Simulation summary

Calculations on the product complex of the gas-phase ligand exchange Mo(N(CH3)2)4 + Al(CH3)3 → Mo(N(CH3)2)3(CH3) + Al(N(CH3)2)(CH3)2 (multiplicity = 1) with ωB97X-V (remark: spin-contaminated) yield a Mo-N internuclear distance for the bond broken in going from reactants to products of 2.47 angstrom, a Mayer bond order of the Mo–N bond broken in the reaction of 0.28, an Al-C internuclear distance for the bond broken in going from reactants to products of 4.13 angstrom, a Mayer bond order of the Al–C bond broken in the reaction of 0.00, a Mo–C separation for the bond created by the reaction of 2.13 angstrom and a bond order (Mayer) of the Mo–C bond formed on going from reactants to products of 1.18.

Calculations on the band of the O-H stretch of OH bonded to Hf (one mode per cell) at the reacting site before the step O-H* + ZrCl4 → O-ZrCl3* + HCl on hydroxylated monoclinic HfO2(-111), with 2.3 terminal OH and 2.3 bridging OH per nm² (1.3 nm² cell) with rev-vdW-DF2 (remark: not checked against measurements) yield a surface-normal component of the infrared intensity per cell of 12 km/mol.

With r²SCAN on HSE06 geometries, we obtain for interstitial Ca in diamond cubic Si (Fd-3m) (charge 0, spin 1, about C3v symmetry, nucleus: Si with 4 Si at 2.34 to 2.36 Å, 4.56 Å from the atom with the most spin, mean of 6 alike) (remark: probably depends on the cell's size; rough, as it's sensitive to the k-mesh; the isotropic part lacks core polarization) an isotropic hyperfine constant a(²⁹Si) of -16.0 MHz and a ²⁹Si anisotropic hyperfine parameter b (with A∥ = a + 2b) of 0.11 MHz.

With r²SCAN+rVV10//rev-vdW-DF2, we obtain for the reaction Al(CH3CH(CH2)CH3)3* → Al(CH3CH(CH2)CH3)2* + CH3CH(CH2)CH3* on Al-terminated θ-CuAl2(001) precovered with 2.7 (Cp) per nm² (surface cell area 1.83 nm²) (remark: the same calculation in rev-vdW-DF2 missed its lab check on clean surfaces' barriers; the barrier may be too high, as the path starts above the reactants' lowest state; a lower path, on which other bonds change too, may exist) an E_a from the adsorbed reactant of 1.66 eV and an apparent activation barrier, referenced to the gas-phase reactant of 0.32 eV.

With optB86b-vdW on r²SCAN geometries, we obtain for a zinc substitutional on tantalum (Zn_Ta) in trigonal tantalum heminitride (Ta2N) (P-31m, no. 162) (remark: not checked against measurements) a heat of solution of zinc (references: bulk Zn and bulk Ta) of 2.32 eV.

With ωB97X-D3(BJ), we obtain for the abstraction reaction O + Rh(Me-amd)(CO)2 → OH + Rh(CH3NC(CH3)NCH2)(CO)2 (gas phase) (Me-amd: N,N'-dimethylacetamidinate) a molar reaction entropy Δ_rS at T = 298 K and p = 1 bar of 16.1 J/(mol K) and a zero-point energy difference (products minus reactants) of -10.5 kJ/mol.

With HSE06, we obtain for Br adsorbed on free-standing single-layer 2H-MoSe2 (remark: a charge is only barely stable) a most positive thermodynamically stable charge of 1 e and a q_min (stable charge states) of -1 e.

With HSE06, we obtain for boron on the silicon site near the interface of HfO2/SiO2 on Si0.75Ge0.25(001) strained to silicon (Si0.75Ge0.25 side, 7.3 Å from interface 1, i.e. the upper (001) face of Si0.75Ge0.25 meeting SiO2) (remark: one site in one model; shallow levels aren't counted) a charge state stable throughout the band gap of Si0.75Ge0.25 of -1 e.

Calculations on Ge on Al's site next to Mg on Al's site in wurtzite AlN (P63mc) (in its lowest form at each charge) with HSE06 (remark: not checked against measurements) yield a ΔV_rel (q = +1, E_F = E_V) of 5.8 Å^3, a relaxation volume in charge state +1 with the Fermi level at the conduction band minimum of 12.8 Å^3, a gradient of formation energy against tensile biaxial strain, (001) plane, charge +1, p-type limit (E_F at VBM) of -59 meV/%, a minimum ∂E_form/∂ε over orientations, uniaxial tension along [100] with lateral relaxation, charge state +1, Fermi level at E_v of -22 meV/% and a formation energy change per unit tensile strain under [100] uniaxial stress, highest value over orientations, q = +1, E_F at the valence band maximum of -20 meV/%.

With PBEsol on r²SCAN geometries, we obtain for an interstitial Ti impurity in hydrogenated silicon carbonitride dielectric (amorphous SiCN:H, [H] = 39 at.%) (charge +3, Fermi level at the gap centre, ⟨lowest-energy site⟩ averaged over the simulation cells) (remark: not checked against measurements; the glass is a bond-switching model; the glass settled further in some cells) a solution energy referenced to bulk Ti of 4.40 eV and an incorporation energy relative to an isolated Ti atom of -1.42 eV.

Calculations on Si3Ge (P-4m2) with N on 2.08% of the Ge sites (2.5×10²⁰ cm⁻³) (ordered alloy, periodic array of neutral dopants, at the undoped r2SCAN lattice, site symmetry m, no spin-orbit coupling) with r2SCAN (remark: not checked against measurements; another form is close in energy, and other methods may prefer it; other states lie between the host-like edges) yield a calculated change in E_g with doping (host-like valence edge to host-like conduction edge) of -0.010 eV.

Calculations on a magnesium interstitial defect (Mg_i) in rhombohedral IGZO (ZnInGaO4) (R3m, no. 160) (single-mode RTA at T = 300 K, ordered approximant, net defect charge +2 e, 1×10²⁶ defects/m³, e-ph scattering omitted) with r²SCAN + T-matrix and Boltzmann transport (remark: this method missed its lab check on dopants that give free carriers; the defect's scattering is probably a little low; the real, disordered material conducts heat much less well) yield a phonon mean free path Λ corresponding to a normalized cumulative thermal conductivity of 50% of 260 nm.

With PBEsol on HSE06 geometries, we obtain for Ga on Ti's site next to a vacancy of O in rutile TiO2 (P42/mnm) (charge 0, spin 1/2, about C1 symmetry, nucleus: Ti with 6 O at 2.00 to 2.02 Å, with the most spin) (remark: the defect's images may have set the spin's place) a spin density integrated over the atom's Voronoi cell of 0.384 electrons.

With r²SCAN + T-matrix and Boltzmann transport, we obtain for a tin substitutional on carbon (Sn_C) in beta-carborundum (charge state +2, 2 unpaired electrons, free-carrier scattering neglected, defect concentration 1 × 10²⁰ cm⁻³) (remark: this method missed its lab check on dopants that give free carriers; the defect's scattering is probably a little low; leaves out scattering by the defect's spin or reorientation; rough, as its electronic state depends on the k-points) a mean phonon-defect scattering rate at 2 THz (force-constant perturbation only) of 0.61 ns⁻¹, a mean phonon-defect scattering rate at 3 THz (force-constant perturbation only) of 3.6 ns⁻¹, a mean phonon-defect scattering rate at 4 THz (force-constant perturbation only) of 16 ns⁻¹, a mean phonon-defect scattering rate at 6 THz (force-constant perturbation only) of 220 ns⁻¹, a mean phonon-defect scattering rate at 8 THz (force-constant perturbation only) of 260 ns⁻¹ and a mean phonon-defect scattering rate at 12 THz (force-constant perturbation only) of 130 ns⁻¹.

With r²SCAN ΔSCF on HSE06 geometries, we obtain for a Ga atom (bonded to 2 N at 1.91 to 1.94 Å and 1 Ga at 2.47 Å; 2.5 Å from the defect's centre; 1.4 Å into the GaN from the interface at the Ga face (0001) of GaN) at an N vacancy with added F (charge 0; 0.2 Å into the GaN from the interface at the Ga face (0001) of GaN) in a stack of SiO2 on the polar faces of GaN (remark: atoms' shifts narrowly missed their lab check; one small model of the interface) a XPS binding-energy shift of Ga 2p from the same atom's defect-free value of -0.42 eV.

Calculations on the reaction Al(CH3)2* → AlCH3* + CH3* (decomposition of an adsorbed fragment; the group's CH3 moves to a surface Ge atom that is three or more bonds from its site, and its Al atom bonds to a surface Ge atom that is two bonds from its site) at the two atoms of one dimer (Ge-Al(CH3)2 and Ge-CH3) on otherwise uncovered germanium (001) surface with 2×1 periodicity (2.56 nm² surface cell) with transition-state theory on RPBE//r²SCAN+rVV10 (remark: r2SCAN+rVV10 missed its lab check on barriers; a state with two lone dangling bonds may have a lower, spin-polarized form) yield a log10 k (k in s⁻¹) at 300 °C of 5.8, a log10 k (k in s⁻¹) at 400 °C of 6.7 and a log10 k (k in s⁻¹) at 500 °C of 7.4.

Calculations on carbon substituting for oxygen near the interface of amorphous HfO2 on amorphous In3GaZn2O8 (at a depth of 2.5 Å in amorphous In3GaZn2O8 from interface 1) with r2SCAN (remark: one site in one model; one charge is only metastable; the glass itself may hold the carrier; the same calculation in HSE06 missed its lab check) yield a defect level (-1/-2) above E_V of a-In3GaZn2O8 of 1.52 eV.

Calculations on a ruthenium substitutional on zinc (Ru_Zn) in zinc monoxide (ZnO) (total spin moment of 1 μB in the +3 charge state and 0 μB in the +2 charge state) with r2SCAN (remark: one charge would lose its carrier to a band; from an extrapolated curve; such barriers missed their lab check, and real ones can be far lower) yield a classical barrier to electron trapping by the defect in charge state +3, from configuration-coordinate curves of 0.28 eV, a Marcus barrier for conduction-band electron capture by the +3 charge state of 0.36 eV and a Marcus barrier for valence-band hole capture by the +2 charge state of 0.35 eV.

With RPBE+D4, we obtain for W diffusion along the coincidence interface of Ru(0001) with two sheets of graphene (lattice-matched at 13:16 surface cells with a 13.9° twist, mismatch strain of -1% and -1% taken up by graphene) (remark: the same calculation in r2SCAN missed its lab check; an idealized interface; its electronic state is unsure; its dispersion energy is unsure) a migration energy of the W–vacancy pair on Ru sites along [2-1-10] of 2.76 eV and a migration energy of the W–vacancy pair on Ru sites along [01-10] of 2.76 eV.

With r2SCAN, we obtain for oxygen vacancy near the interface of silicon (001) with HfO2 (2.7 Å into the amorphous HfO2 from interface 1, the upper (001) face of Si against HfO2, total charge 0, reaction: the O vacancy + H2 → 2 H on its cations) (remark: one path at one site in one model; the start was held apart, and is no minimum; the H2 is bound to the site; a doubtful saddle; no saddle lies above both ends; not checked against measurements) a forward activation energy of 0.00 eV.

With r²SCAN+rVV10, we obtain for the band of the up-and-down vibration of H bonded to three Ir (mixed with the in-plane vibration of H bonded to three Ir; 2 modes per cell) at the reacting site after the step SiH3* → SiH2* + H* (earlier: SiH4 dissociates at its bond to H) on adsorbate-free Ir(111) (cell area 1.0 nm²) (remark: such values missed their lab check in r2SCAN+rVV10; one H had left the Si atom beforehand, which the equation doesn't show; the product may have lower forms) an intensity-weighted mean harmonic frequency of 1348 cm^-1 and a harmonic wavenumber after deuteration (H → D) of 955 cm^-1.

With HSE06 on r²SCAN geometries, we obtain for an In atom (bonded to 6 O at 2.09 to 2.26 Å) in amorphous In-Ga-O with In:Ga = 1:2 (quenched sample no. 6, free of defects) (remark: such values missed their lab check, which had only other elements; a learned potential made the glass) a ¹¹⁵In quadrupolar coupling constant C_Q of 158 MHz.

Calculations on nitrogen substituting for oxygen near the interface of amorphous SiO2 on amorphous InGaZnO4 (at a depth of 3.0 Å in amorphous InGaZnO4 from interface 1) with HSE06 (remark: one site in one model; a metastable level; the glass itself may hold the carrier; includes a wider rearrangement of the stack; an unsure charge correction; its depth differs with its charge; this method missed its lab check) yield a defect level (+3/+2) above E_V of a-InGaZnO4 of 2.58 eV.

With HSE06 (partly with r²SCAN force constants) + T-matrix and Boltzmann transport, we obtain for Pb on Ga's site in beta-Ga2O3 (C2/m) (octahedral Ga site, charge +1, no free-carrier scattering, 1e20 defects/cm³) (remark: the same calculation in r2SCAN missed its lab check on dopants that give free carriers; the defect's scattering is probably a little low; the longest shear waves are probably too slow) a mean phonon-defect scattering rate at 1 THz (force-constant perturbation only) of 0.098 ns⁻¹.